Calculated properties

At the r2SCAN+rVV10 level, TaAlSi in Fdd2 shows a ρ_calc of 8.56 g/cm³, an E_hull (compound itself excluded from the hull) of 71 meV per atom, a cohesive energy of the solid of 6.02 eV/atom and a DOS at the Fermi level of 0.28 per eV per atom. According to r2SCAN, Ca5YGe3 in Cccm has a ρ_calc of 3.12 g/cm³, an E_hull (compound itself excluded from the hull) of 43 meV per atom, a cohesive energy of the solid of 3.61 eV/atom and a DOS at the Fermi level of 0.49 per eV per atom. At the r2SCAN+rVV10 level, rhombohedral CsLa₈Au₂Sn₂As₅Te₂ in R-3m, #166 shows a ρ_calc of 6.66 g/cm³, an E_hull (compound itself excluded from the hull) of 40 meV per atom, a cohesive energy of the solid of 4.99 eV/atom and a DOS at the Fermi level of 0.24 per eV per atom. In experiments on Al (Fm-3m), the density is 2.7 g/cm³ (cast). In experiments on Al (fcc, Fm-3m), the cohesive energy is 324 kJ/mol (0 K). According to r2SCAN, Al in I-43m has a ρ_calc of 2.73 g/cm³, an E_hull (compound itself excluded from the hull) of 74 meV per atom, a cohesive energy of the solid of 3.52 eV/atom and a DOS at the Fermi level of 0.35 per eV per atom. At the r2SCAN level, ScTaB3H in R-3m shows a ρ_calc of 7.84 g/cm³, an E_hull (compound itself excluded from the hull) of 71 meV per atom, a cohesive energy of the solid of 6.25 eV/atom and a DOS at the Fermi level of 0.10 per eV per atom. According to r2SCAN, trigonal Cs₂TeO₃ in P321, #150 has a ρ_calc of 4.59 g/cm³, an E_hull (compound itself excluded from the hull) of -121 meV per atom and a cohesive energy of the solid of 3.64 eV/atom. According to r2SCAN, tetragonal ZrAgH in P4/nmm, #129 has a ρ_calc of 7.88 g/cm³, an E_hull (compound itself excluded from the hull) of 57 meV per atom, a cohesive energy of the solid of 3.93 eV/atom and a DOS at the Fermi level of 0.52 per eV per atom. At the r2SCAN+rVV10 level, monoclinic Rb₂C₁₀Te₃ in P2/m, #10 shows a ρ_calc of 3.66 g/cm³, an E_hull (compound itself excluded from the hull) of 51 meV per atom, a cohesive energy of the solid of 5.99 eV/atom and a DOS at the Fermi level of 0.09 per eV per atom. According to r2SCAN, trigonal Sm₁₈Si₄As₁₇ in P-3m1, #164 has a ρ_calc of 6.85 g/cm³ and a DOS at the Fermi level of 0.125 per eV per atom. At the r2SCAN+rVV10 level, trigonal Mg₄Nb₂O₉ in P-3c1, #165 shows a ρ_calc of 4.43 g/cm³, an E_hull (compound itself excluded from the hull) of -14 meV per atom and a cohesive energy of the solid of 6.14 eV/atom. According to r2SCAN, tetragonal CaY₄Bi₅ in I4/m, #87 has a ρ_calc of 7.46 g/cm³, an E_hull (compound itself excluded from the hull) of 22 meV per atom, a cohesive energy of the solid of 4.07 eV/atom and a DOS at the Fermi level of 0.26 per eV per atom. At the r2SCAN level, Sr2GeSi7O18 in P1 shows a ρ_calc of 3.13 g/cm³ and a cohesive energy of the solid of 6.17 eV/atom.